Computed values

formula  space group  system  method  remark  result
tetragonal CaAlSi(1 1 0) surface  I4₁md  13.4 Å thick layer  HSE06  -  electronic DOS in a window of about ±0.2 eV centered on the Fermi energy 0.282 states/eV per atom
cubic Ba₂GaSn₆  Fm-3m  -  r2SCAN+SOC  doubtful  electronic DOS in a window of about ±0.2 eV centered on the Fermi energy 0.376 states/eV per atom
CsCo2P2  I4/mmm  (101) surface, 14.1 Å film  LDA  -  electronic DOS in a window of about ±0.2 eV centered on the Fermi energy 0.565 states/eV per atom; highest spin moment of any atom 0.000 Bohr magnetons
WTi2VC4  -  (11-20) film, about 8 Å thick  r2SCAN  -  electronic DOS in a window of about ±0.2 eV centered on the Fermi energy 0.368 states/eV per atom